DFT results

Task: estimate the r²SCAN result for Ga11Ni21Ba4 (Pmm2) (remark: the magnetic order is undecided).
Answer: largest atomic moment 0.73 μB, magnetisation 0.04 T, size of the spin polarisation at Fermi level 12 % and lead of parallel spins over the best other order -2 meV per magnetic atom

Task: estimate the r2SCAN+rVV10 result for AlBeAgTe3 (Cc).
Answer: volume 27.4 Å³ per atom

Task: estimate the r²SCAN result for the (10-10) surface of millerite (NiS) (R3m) (slab: large).
Answer: adsorption energy of CH3 by r2SCAN 0.06 eV

Task: estimate the r2SCAN+rVV10 result for Cd4S3Cl2(001) (I-4m2).
Answer: surface energy 0.12 J/m²

Q: What does r2SCAN+rVV10 give for In3Pt2Cs (P4/nmm)?
A: The formation energy is -0.47 eV per atom.

Task: estimate the HSE result for Li2Cs2SeS (P4/nmm).
Answer: calculated band gap 3.45 eV

Task: estimate the r²SCAN result for Nb4Bi3Na7O21 (R3).
Answer: magnetic moment 0.00 μB per atom

Task: estimate the r2SCAN+rVV10 result for Sc3Zr4Ge6Te (Pmmn).
Answer: bulk modulus 93 GPa

Q: What does HSE give for SnMg2GeP4 (I-4)?
A: The formation energy is -0.38 eV per atom.

Q: What does r²SCAN give for Hf2InS4 (R-3m)?
A: The calculated band gap is 0.00 eV.

Task: estimate the r2SCAN+rVV10 result for Cs6Mg5RuBr18 (P-31m).
Answer: density 4.34 g/cm³, energy above competing phases 15 meV/atom and cohesive energy 3.32 eV/atom

Q: What does r2SCAN+rVV10 give for Sn12IrCs3 (Fm-3)?
A: The shear modulus is 2 GPa and the Young's modulus is 6 GPa.